Computed values

* Li₃In [I4/mmm], neutral In-site vacancy (V_{In}), supercell of 32 atoms, under lithium-rich conditions: PET-MAD-S 1.6 (machine-learned potential) formation energy 0.25 eV
* InGaSSe [P6̄m2], P-on-Se substitution (P_{Se}), site fraction 1/8: LDA (remark: doubtful: the moment doesn't fit the electron count, so bands are partly filled on this k-mesh) theoretical gap between filled and empty levels 0.000 eV
* CuMnSb [I4̄m2], neutral Cu-on-Sb antisite (Cu_{Sb}), 24 atoms/cell: HSE06 net spin moment of the cell 0.070 μB, largest spin moment on one atom 4.342 μB
* ordered InP₀.₆As₀.₄ [Cm], Sn-on-P substitution (Sn_{P}) (site 1 of 3), dopant: Sn, 11.1%: PBEsol lattice constant a 14.12 Å, lattice constant b 4.251 Å, lattice constant c 10.37 Å, mean distance from the doped site to its 4 nearest neighbours 2.729 Å, change in volume per atom 1.967 %
* alpha-cristobalite silica, (001) surface, film thickness 10.6 Å: HSE06@PBE electron affinity 3.83 eV [experiment: SiO2 (amorphous): electron affinity = 0.9 eV (298 K)]
* TaSi3C4 [P3m1], (11-20) surface, 7.9 Å film: r2SCAN density of states within about 0.2 eV of the Fermi level 0.160 states/eV per atom
* HgZnSeTe [P3m1], (11-20) surface, 6.5 Å film: PBE+D3 electron affinity 3.79 eV
* Pd₂Sb₂TeSe [P2₁]: r2SCAN mean distance from Se to its 4 nearest neighbours 2.702 Å, mean distance from Te to its 4 nearest neighbours 2.754 Å